crystal	case	theory	remark	result
rhombohedral AlF3	Cu dopant on an Al site (Cu_Al)	HSE	a further charge may be stable; this method missed its lab check	maximum stable charge state, q_max 0.00 e; lowest stable defect charge state -2 e
SiHF2(ads) → SiHF(ads) + F(ads) on the W(110) surface	-	r2SCAN+rVV10//rev-vdW-DF2	the same calculation in rev-vdW-DF2 missed its lab check	forward activation barrier from the adsorbed reactant 0.32 eV
gas-phase dissociative ionization e⁻ + AlMe(OSiH3) → Al(OSiH3)⁺ + CH3 + 2 e⁻	-	CCSD(T)//ωB97X-D3(BJ)	not checked against measurements	0 K thermochemical threshold energy 10.25 eV
HCHO/(2×2)-O/Ir(111) with a quarter monolayer of fcc-site O	coverage 0.98 per nm², reacted: split into CHO (on Ir and O) and H (on Ir), 1 C-H bond opened	rev-vdW-DF2	not checked against measurements; other products may be lower	energy change on reactive adsorption of the gas-phase molecule (negative if exothermic) -2.17 eV
layered hexagonal (held flat) GaN with B on 16.7% of the cation sites	clamped to the wurtzite phase's (0001) plane at -3% biaxial strain, one quasi-random Ga40B8N48 cell	r2SCAN+rVV10	not checked against measurements	unit-cell dimension a 2.978 Å; lattice parameter c 5.977 Å
MoF adsorbate on a tetragonal MoSi2(112) slab with Si termination and a pre-existing F adlayer of 12.1 atoms nm⁻²	surface cell area 1.24 nm²	RPBE//rev-vdW-DF2	the same calculation in rev-vdW-DF2 missed its lab check on clean surfaces; the surface itself rearranges; an adsorbed state may be short-lived; may include a further rebuilding of the surface	shift in adsorption energy vs. the clean surface (positive if weaker) 1.04 eV
wurtzite GaN alloyed with Li and Hf at 12.5% and 25% of the cation sites, respectively	stress-free, Ga30Hf12Li6N48 SQS supercell, one configuration	r2SCAN+rVV10	not checked against measurements	electromechanical coupling factor kt² 23.7 %
Mo(110) with 8.0×10¹⁴ F/cm² on its terrace	etch step *MoOF3 + *F → MoOF4(g) (the Mo is an adatom, and takes F from the terrace), 1.12 nm² surface cell	rev-vdW-DF2//r2SCAN+rVV10	not checked against measurements; the reference surface isn't in its lowest form	reaction energy including product desorption 3.25 eV; ΔE_rxn (to adsorbed products) 0.33 eV; E_des(product) 2.92 eV
dissociation step acacH(ad) → acac(ad) + H(ad) on the Co(0001) facet	Hacac: acetylacetone (enol), acac: acetylacetonate	rev-vdW-DF2	this method missed its lab check	forward activation barrier from the adsorbed reactant 0.73 eV; apparent activation energy relative to the gas-phase reactant -0.41 eV
the gas-phase reaction CH2CNH → CH2CN + H	-	a collision-limit estimate on r2SCAN-D4//PBE0-D3(BJ) with Lindemann falloff	not checked against measurements	log10(k_max / s⁻¹) at 300 °C in 100 Pa N2, with k_max an upper bound on the rate constant -11.9
the reaction Rh(acac)3* → Rh(CH3C(O)CHC(CH2)O)(acac)2* + H* on Rh(111) precovered with 0.6 acac per nm²	1.57 nm² cell, acac: acetylacetonate	RPBE//rev-vdW-DF2	the reactant is unbound in this method, so this means little	forward activation barrier from the adsorbed reactant 0.44 eV
low-density a-InGaZnO4 (ρ = 4.75 g/cm³)	O atom (bonded to 1 In and 2 Zn; 3.30 Å from the defect) at an O vacancy (charge 0; the missing O was bonded to 3 In and 1 Ga; nearest metals In at 1.6 Å, In at 2.2 Å, In at 2.5 Å, Ga at 2.6 Å and Zn at 3.4 Å)	r²SCAN	not checked against measurements; a learned potential made the glass; with the core hole its sign may differ	initial-state O 1s core-level shift (CLS) from the mean O binding energy in the defect-free film -0.37 eV; initial-state O 1s core-level binding energy shift relative to the same atom in the defect-free structure -0.19 eV